First-principles data

Calculations on Cu3O2F2 (P2_1/c, #14) with r2SCAN shifted to the HSE06 gap yield an onset of direct absorption at 1 per μm of 3.70 eV, a calculated onset above band gap of 0.07 eV, an onset of direct absorption at 10 per μm of 3.86 eV, a direct absorption at 589 nm of 0.00 per μm and an efficiency of an ideal solar cell 0.5 μm thick by direct absorption of 0.5 %.